Compound; Functional; Result
P-62m SrP(10-10) on Fm-3m CaSe(100); r2SCAN+rVV10 with HSE06 band edges; "hole barrier from SrP into CaSe 1.28 eV; electron barrier from CaSe into SrP -0.426 eV"
CaH2(001) [Pnma] covered by AlGaN2(010) [Pmc2_1] [wurtzite (10-10)]; r2SCAN+rVV10 with HSE06 band edges; "hole barrier from AlGaN2 into CaH2 -0.648 eV; electron barrier from CaH2 into AlGaN2 -0.389 eV"